First-principles data

At the PBE level, the (010) surface of InGa5As6 (Cm) (18.6 Å film) shows a mean distance to the nearest neighbour of 2.501 Å, a distance between the film's outermost nuclei of 17.33 Å and a shortest distance between two atoms of 2.463 Å.
According to PBE, the point defect Nᵢ× in Ga₅AlN₄P₂ (#156) (supercell of 36 atoms) (remark: doubtful) has a density of states within about 0.4 eV of the Fermi level of 0.124 states/eV per atom.
At the LDA level, a (110)-oriented surface of Ti₂MoAl (#225) (4.4 Å thick) shows a density of states within about 0.2 eV of the Fermi level of 1.546 states/eV per atom.
At the PBEsol level, a (0001)-oriented surface of β-Si₃N₄ (5.9 Å thick) (remark: doubtful: it includes the strain energy of another functional's geometry) shows a surface energy of 2.78 J/m2. In experiments on Si3N4 (phase not stated), the mean surface energy is 1.8 J/m² (powder, clean, not oxidised).
At the PBEsol level, the point defect V_As× in Al₄AsSb₃ (#8) (relative to the pure elements, supercell of 32 atoms) shows a formation energy of 3.59 eV.
At the PBEsol level, FeSeS (#31) (remark: doubtful) shows a static dielectric constant of 31.4.
At the PBEsol level, the point defect Al_Si in ZrBeSi (#194) (on 1 of 8 sublattice sites) shows a lattice constant a of 3.749 Å, a lattice constant c of 7.103 Å, a mean distance from the doped site to its 3 nearest neighbours of 2.208 Å and a change in volume per atom of 1.149 %.
According to MACE-MPA-0 (machine-learned potential), the point defect V_O× (3-fold site) in alpha-MgSO₄ (relative to the pure elements, supercell of 36 atoms) has a formation energy of 3.59 eV.